| Formula | Space group | Case | Functional | Result |
|---|---|---|---|---|
| Pt8Ge3Si5 | Pm | +1% biaxial strain in the (001) plane | PBEsol | longest Ge–X distance (X = first-shell neighbor) 2.971 angstrom; strain perpendicular to the (001) plane -1.032 % |
| MgZnSnO4 | Imma | +0.8% biaxial strain in the (001) plane | rigid-ion Morse (force field) | atomic volume 11.4 Å³ per atom |
| Sb4N5 | I4/m | - | PBEsol | E_form 0.74 eV atom⁻¹ |
| InGaAlN3 (indium gallium aluminum nitride) | Imm2 | - | HSE06@PBE | calculated band gap E_g 2.33 eV |
| Ta2Nb3N5 (tantalum niobium nitride) | R-3m | at a pressure of 5 GPa | PET-MAD-S 1.6 (machine-learned potential) | atomic volume 10.6 Å³ per atom |
| LiBiTeO6 | Imma | - | PBEsol | CBM effective mass 0.37 m0 |
| VTa intermetallic | Cmmm | - | MACE-MPA-0 (machine-learned potential) | softest optical mode frequency at q = 0 (negative if unstable) 142.1 cm⁻¹ |
| Ir7Pt intermetallic | Cmmm | under biaxial strain of -1.2% in the (010) plane | r2SCAN | a 5.395 angstrom; lattice parameter b 7.810 angstrom; unit-cell edge length c 5.399 angstrom; crystallographic density D_x 22.49 g cm⁻³; mean distance to the closest neighbouring atom 2.685 angstrom; shortest Pt–X distance (X in the first shell) 2.698 angstrom |